DFT results

At the r2SCAN meta-GGA level, Mo at the Σ7 (21-30)[0001] symmetric tilt grain boundary in hcp Ru (substituting for Ru 2.3 Å from the boundary plane, one solute atom per 0.61 nm²) (remark: this method missed its lab check) shows a segregation energy relative to a substitutional site in bulk Ru (negative = favorable segregation) of -0.26 eV.